monoclinic gallium oxide, calcium at the gallium position next to carbon at the oxygen position (Ca_Ga–C_O), charge 0, spin 1/2, on the O site with 3 Ga at a mean 1.91 Å and the Ga site with 6 O at a mean 2.00 Å, about C1 symmetry, nucleus: C with 1 O at 1.42 Å, 2 Ga at 1.95 to 2.06 Å and 1 Ca at 2.58 Å, part of the defect and with the most spin; PBEsol on HSE06 geometries; isotropic ¹³C hyperfine coupling constant: 72.0 MHz; dipolar part of the ¹³C hyperfine interaction, (A∥ − A_iso)/2: 61.4 MHz; Voronoi atomic spin population ρ: 0.655 electrons
paired Hf_Mo and O_S substitutionals at adjacent sites in free-standing monolayer 2H-MoS₂; HSE (remark: not checked against measurements); E_bind (neutral pair from neutral constituents, isolated defects minus complex): 0.58 eV
Si₀.₅Ge₀.₅(100), each dimer Si-OH/Ge-H, with the orientation alternating between the two sides of the row, reaction O-H* + InMe3 → O-InMe2* + CH4 (first ligand exchange), 1.22 nm² slab cell; ωB97M-V//r2SCAN+rVV10 with a CCSD(T) cluster correction (remark: r2SCAN+rVV10 missed its lab check on barriers; one random arrangement of the alloy); Ea (relative to the adsorbed state): 0.96 eV; ΔE‡ measured from the infinitely separated reactants: -0.11 eV; reverse activation energy from the adsorbed products: 1.53 eV
cubic diamond (carbon), substitutional niobium (Nb_C), overall spin moment 0 μB when the defect charge is +1, 1 μB when it is 0; HSE (remark: such values missed their lab check); relaxation energy in charge state +1, from the equilibrium geometry of charge state 0: 0.59 eV; Huang–Rhys factor for lattice relaxation after the charge-state change 0 → +1, evaluated in charge state +1: 16; effective vibrational energy ħΩ of the charge +1 state along the +1/0 configuration coordinate: 37 meV; relaxation energy in charge state 0, from the equilibrium geometry of charge state +1: 0.77 eV; Huang–Rhys factor for lattice relaxation after the charge-state change +1 → 0, evaluated in charge state 0: 30; effective vibrational energy ħΩ of the charge 0 state along the +1/0 configuration coordinate: 25 meV
BN (boron nitride) (P6₃/mmc, no. 194), layered hexagonal form, shear on (0001) in [11̄00], remaining stress components zero; r2SCAN+rVV10; ρv² of the slowest elastic wave under 7% shear strain: 2.1 GPa
Ru(0001), with a quarter layer of O in hcp hollows (2×2), C atom (bonded to 3 H and Si; C-Si 1.86 Å; one of 4 alike) of intact adsorbed SiMe3(NHSiMe3), coverage 0.99 per nm²; r2SCAN ΔSCF on r2SCAN+rVV10 geometries (remark: not checked against measurements; the hole is probably overscreened in this small cell); core-level C 1s binding-energy shift (relative to C bonded to 3 H and Si in gaseous SiMe3(NHSiMe3), after adding the adsorbate-free surface's work function): -0.29 eV
Rh(MeCp) adsorbed on Rh(211) precovered with 5.6 O per nm², 1.07 nm² cell; r2SCAN+rVV10//rev-vdW-DF2 (remark: the same calculation in rev-vdW-DF2 missed its lab check on clean surfaces; an adsorbate's ring lies on the surface, and has nearly left its metal; the search may have missed a lower arrangement of the layer; the slab's lower magnetic state isn't used; it binds differently on the clean surface); adsorption energy difference from the bare surface (positive if weaker): 0.61 eV
ordered Mg₀.₇₅Cd₀.₂₅Te (P4̄3m, no. 215), chromium at the magnesium position (Cr_Mg), alloy with an ordered atomic arrangement; r2SCAN+rVV10; shortest Cr–Te bond length, q = -1: 2.76 angstrom; displacement of Cr from the lattice site in charge state -1: 0.02 angstrom